Computed values

Task: estimate the DFT (r2SCAN) result for ZnIrGe in P4/nmm, no. 129.
Answer: wavelength (dip in reflectance) 470 nm and reflectance (dip in reflectance) 37 %

Task: estimate the r2SCAN+rVV10 result for HgLiRbBr₄ in P2₁/m, no. 11.
Answer: mean Bader basin volume (Rb) 29.4 Å³, mean Bader basin volume (Li) 3.7 Å³, mean Bader basin volume (Hg) 23.7 Å³ and mean Bader basin volume (Br) 38.9 Å³

Task: estimate the DFT (r2SCAN) result for ZnCo₈Nb₃ in R3m, no. 160.
Answer: states at the Fermi level per eV per atom of its element (Nb 4d) 1.07, states at the Fermi level per eV per atom of its element (Co 3d) 1.15 and states at the Fermi level per eV per atom of its element (Zn 3d) 0.015

Task: estimate the r2SCAN+rVV10 result for C₂₂H₃₂N₂O₅ in P1, no. 1.
Answer: volume 9 Å³/atom

Q: What does r2SCAN+U give for Fe₅Mn₃Ca₅Sr₃O₂₄ in P1, no. 1?
A: The log moment slope with log volume is 0.38 and the hydrostatic bulk modulus is 170 GPa.

Task: estimate the r2SCAN+U result for MnRbP₂O₇ in P2₁/c, no. 14.
Answer: electron mass (along b) 0.78 m_e and electron mass (along a) 1.7 m_e

Task: estimate the DFT (r2SCAN) result for K₂GeF₄ in Cmcm, no. 63.
Answer: distance to the next valence band 1.70 eV

Q: What does DFT (r2SCAN) give for RuTbGe in Pnma, no. 62?
A: The states at the Fermi level per eV per atom of its element (Tb 5d) is 0.68, the states at the Fermi level per eV per atom of its element (Ru 4d) is 0.87, the states at the Fermi level per eV per atom of its element (Ge 4s) is 0.022 and the states at the Fermi level per eV per atom of its element (Ge 4p) is 0.48.